Computed values

formula; case; theory; result
Ca-substituted m-phase Hf0.5Zr0.5O2 (P21/c) with a Ca cation fraction of 3.12% and a compensating O-vacancy fraction of 1.56%; epitaxially strained to the (001) plane of the polar phase at -2% biaxial strain, in its own lowest-energy orientation, single Zr16Hf15CaO63 SQS; r²SCAN+rVV10; "effective coordination number of calcium 5.8; average length of bonds to Ca 2.251 Å; effective coordination number of hafnium 6.6; average length of bonds to Hf 2.106 Å; effective coordination number of zirconium 6.5; average length of bonds to Zr 2.119 Å"
Ca-substituted m-phase HfO2 (P21/c) with a Ca cation fraction of 3.12% and a compensating O-vacancy fraction of 1.56%; epitaxially strained to the (001) plane of the polar phase at +1% biaxial strain, in its own lowest-energy orientation, single Hf31CaO63 SQS; r²SCAN+rVV10; "effective coordination number of calcium 5.9; average length of bonds to Ca 2.276 Å; effective coordination number of hafnium 6.7; average length of bonds to Hf 2.130 Å; effective coordination number of oxygen 3.4; average length of bonds to O 2.133 Å"